First-principles data

When Ba2MgNb4O9 (P4/mmm, no. 123) is calculated with r2SCAN meta-GGA, the shear elastic modulus is 76 GPa and the modulus of elasticity is 191 GPa.
When Ni9O13Rh2 (C2/m, no. 12) is calculated with r2SCAN meta-GGA, the atomic volume is 9.8 Å3/atom.
We ran r2SCAN meta-GGA on NaCaPt6Cu2B2 (P6/mmm) and found that its density ρ is 12.34 g/cm^3, its formation energy ΔEcp relative to the most competing phases is 9 meV per atom, its cohesion energy is 5.32 eV/atom and its density of states at the Fermi energy is 0.28 per eV per atom.
We ran QSGW with the vertex on Be2O3Sr3Te2 (R32, no. 155) and found that its fundamental gap from vertex-corrected quasiparticle self-consistent GW is 4.52 eV and its Eg^dir (QSGW + vertex) is 4.71 eV.